1. beta-germanium disulfide(001) slab, top layer 3 S, then 2 S, from the bulk band edges: r2SCAN+rVV10 VBM depth below vacuum 6.71 eV